Ca₃Pt₃Cu in Cmcm by r2SCAN → ρλ product along the least favorable axis 25.9 ×10⁻¹⁶ Ω m²
Sr₂MgZn₂ in P4/mbm by r2SCAN → ρλ product along the least favorable axis 17.5 ×10⁻¹⁶ Ω m²
Y₂TiIr₂ in C2/c by r2SCAN → ρλ product along the least favorable axis 26.5 ×10⁻¹⁶ Ω m²
PaHg in P-6m2 by r2SCAN → ρλ product along the least favorable axis 11.8 ×10⁻¹⁶ Ω m²
Sc4RhAgAu2 in R-3m by r2SCAN → ρλ product along the least favorable axis 12.5 ×10⁻¹⁶ Ω m²
MgV₂Ru₃ in P4/mmm by r2SCAN → ρλ product along the least favorable axis 120 ×10⁻¹⁶ Ω m²
Sr₂NiPtO₆ in P2₁/c by r2SCAN+U → ρλ product along the least favorable axis 79.4 ×10⁻¹⁶ Ω m², spin polarization of the current -100 %
Cu3Si in P63/mmc by r2SCAN → ρλ product along the least favorable axis 14.3 ×10⁻¹⁶ Ω m²
TaIr in P2₁/m by r2SCAN → ρλ product along the least favorable axis 18.0 ×10⁻¹⁶ Ω m²
Ni₄Sb₃Se₅ in R3 by r2SCAN → ρλ product along the least favorable axis 25.3 ×10⁻¹⁶ Ω m²
NiCu₄Zn₄ in I4/mmm by r2SCAN → ρλ product along the least favorable axis 7.86 ×10⁻¹⁶ Ω m²
Sr4AlBi4 in P42/nmc by r2SCAN+rVV10 → ρλ product along the least favorable axis 55.6 ×10⁻¹⁶ Ω m²